Calculated properties

| Compound | Space group | Theory | Remark | Result |
|---|---|---|---|---|
| MgAl4 | I4/m | r2SCAN | metallic, and in good metals electrons carry most of the heat | κe (Wiedemann–Franz, 300 K) 190 W/mK; B/G 2.18; P-wave velocity VP 6.95 km/s; transverse sound velocity 3.71 km/s; mean sound speed 4.14 km/s; ΘD 479 K; glass limit of κ_lat 1.2 W/mK |
| Hf2IrAl3 | R-3m, No. 166 | r2SCAN | metallic, and in good metals electrons carry most of the heat | κe (Wiedemann–Franz, 300 K) 30 W/mK; B/G 1.54; P-wave velocity VP 5.40 km/s; transverse sound velocity 3.19 km/s; mean sound speed 3.53 km/s; ΘD 412 K; glass limit of κ_lat 1.0 W/mK |
| MgAl2B6 | P6/mmm, No. 191 | r2SCAN | metallic, and in good metals electrons carry most of the heat | κe (Wiedemann–Franz, 300 K) 260 W/mK; B/G 1.32; P-wave velocity VP 11.1 km/s; transverse sound velocity 6.84 km/s; mean sound speed 7.55 km/s; ΘD 1093 K; glass limit of κ_lat 3.3 W/mK |
| Y4GeSiS2 | I-4m2, No. 119 | r2SCAN | metallic, and in good metals electrons carry most of the heat | electronic thermal conductivity at 300 K from the Wiedemann–Franz law (PBEsol) 22 W/mK; B/G 1.43; P-wave velocity VP 5.73 km/s; transverse sound velocity 3.45 km/s; mean sound speed 3.81 km/s; ΘD 397 K; glass limit of κ_lat 0.86 W/mK |